{"compound": "CaIrSn2", "space_group": "Cmcm", "system": "+3% shear strain between [010] and [001]", "method": "DFT-r2SCAN", "theoretical bandgap [eV]": 0.00}
{"compound": "Ag5Al4", "space_group": "No. 71", "method": "EAM (force field)", "V/N [Å3/atom]": 16.7}
{"compound": "BiSb", "space_group": "R3m", "method": "DFT-r2SCAN", "remark": "doubtful: the gap is so narrow that the bands may be crossed or inverted", "theoretical min. direct gap [eV]": 0.479}
{"compound": "Pb2YFe3O8", "space_group": "No. 123", "method": "DFT-PBEsol", "remark": "doubtful", "V/N [Å3/atom]": 11.7}
{"compound": "Zr2V2S7Se", "space_group": "No. 8", "method": "DFT-PBEsol", "density of states within about 0.4 eV of the Fermi energy [states/eV per atom]": 0.514, "spin polarization around the Fermi energy [%]": 39.56, "maximum local spin moment [μ_B]": 0.689}
{"compound": "Mg5RhZn", "space_group": "P4/mmm", "method": "DFT-PBEsol", "bulk modulus B [GPa]": 55}
{"compound": "NbW3Mo", "space_group": "No. 42", "method": "DFT-r2SCAN", "a-axis lattice constant [Å]": 3.184, "unit cell dimension b [Å]": 4.508, "unit-cell edge length c [Å]": 22.63, "density ρ [g cm⁻³]": 15.14, "average nearest-neighbor distance [Å]": 2.735, "shortest Mo–neighbor distance in the first coordination shell [Å]": 2.726}
{"compound": "Gd2Zn2Cu", "space_group": "No. 12", "method": "HISS", "theoretical bandgap [eV]": 0.00}